- SnInBr3 [Cmcm]: G0W0 with the Wannier-Mott model (from r2SCAN) lowest direct exciton energy (G0W0+BSE) 2.95 eV
- SnHf2Ba3O9 [P-3m1]: G0W0 with the Bethe-Salpeter equation (from r2SCAN) lowest direct exciton energy (G0W0+BSE) 6.05 eV, calculated Eb of the optical-gap exciton 0.71 eV
- RbCsS [F-43m]: G0W0 with the Bethe-Salpeter equation (from r2SCAN) lowest direct exciton energy (G0W0+BSE) 3.46 eV, calculated Eb of the optical-gap exciton 0.64 eV
- YBH4Br2 [I222]: G0W0 with the Bethe-Salpeter equation (from r2SCAN) lowest direct exciton energy (G0W0+BSE) 5.00 eV, calculated Eb of the optical-gap exciton 1.03 eV
- germylrubidium [P21/m]: G0W0 with the Bethe-Salpeter equation (from r2SCAN) lowest direct exciton energy (G0W0+BSE) 3.96 eV, calculated Eb of the optical-gap exciton 0.61 eV
- InLu2N3 [P-3m1]: G0W0 with the Wannier-Mott model (from r2SCAN) lowest direct exciton energy (G0W0+BSE) 3.05 eV
- VAgCl6 [R-3]: G0W0 with the Wannier-Mott model (from r2SCAN) lowest direct exciton energy (G0W0+BSE) 0.92 eV
- LiBrO3 [Pnma]: G0W0 with the Bethe-Salpeter equation (from r2SCAN) lowest direct exciton energy (G0W0+BSE) 5.47 eV, calculated Eb of the optical-gap exciton 1.80 eV